Q: What does r²SCAN give for an O atom (bonded to 1 In, 1 Ga and 1 Zn; 2.95 Å from the defect) at interstitial H (charge -1; as H on metal; nearest metals Zn at 1.6 Å, Zn at 1.8 Å, Ga at 3.0 Å, Zn at 3.4 Å and Zn at 3.4 Å) in amorphous InGaZnO4 quenched at 3 K/ps (remark: not checked against measurements; a learned potential made the glass; usually not the lowest form at this charge; includes a lasting rearrangement of the glass; without the cell's charged background, about 0.2 eV higher per unit of positive charge; with the core hole its sign may differ)?
A: The ΔE_B(O 1s, initial state) with respect to the pristine-film O average is 0.23 eV and the O 1s binding energy shift in the initial-state approximation, relative to the same atom without the defect is -0.08 eV.

Task: estimate the r²SCAN result for an O atom (bonded to 1 In and 2 Ga; 2.85 Å from the defect) at an O vacancy holding one H (charge +1; as H on metal; the missing O was bonded to 1 In and 2 Ga; nearest metals Ga at 1.9 Å, In at 2.5 Å, Ga at 2.9 Å, Ga at 2.9 Å and Ga at 3.3 Å) in amorphous In-Ga-Zn oxide (In:Ga:Zn = 1:4:1) (remark: not checked against measurements; a learned potential made the glass; without the cell's charged background, about 0.2 eV higher per unit of positive charge; with the core hole its sign may differ).
Answer: ΔE_B(O 1s, initial state) with respect to the pristine-film O average -0.27 eV and O 1s binding energy shift in the initial-state approximation, relative to the same atom without the defect 0.18 eV

Task: estimate the r²SCAN result for an O atom (bonded to 2 In and 1 Zn; to 3 In without the defect; 3.84 Å from the defect) at interstitial H (charge +1; as a hydroxyl; nearest metals Zn at 2.3 Å, Zn at 2.4 Å, In at 2.6 Å, In at 2.6 Å and In at 2.8 Å) in amorphous In-Ga-Zn oxide (In:Ga:Zn = 3:1:2) (remark: not checked against measurements; a learned potential made the glass; without the cell's charged background, about 0.2 eV higher per unit of positive charge; with the core hole its sign may differ).
Answer: ΔE_B(O 1s, initial state) with respect to the pristine-film O average -0.35 eV and O 1s binding energy shift in the initial-state approximation, relative to the same atom without the defect 0.13 eV

Task: estimate the r²SCAN result for an O atom (bonded to 4 In; 3.12 Å from the defect) at an O vacancy (charge 0; the missing O was bonded to 4 In; nearest metals In at 2.0 Å, In at 2.0 Å, In at 2.4 Å, In at 2.7 Å and In at 4.0 Å) in amorphous-phase In2O3 (remark: not checked against measurements; a learned potential made the glass; it may ionize in a larger cell; with the core hole its sign may differ).
Answer: ΔE_B(O 1s, initial state) with respect to the pristine-film O average 0.18 eV and O 1s binding energy shift in the initial-state approximation, relative to the same atom without the defect -0.14 eV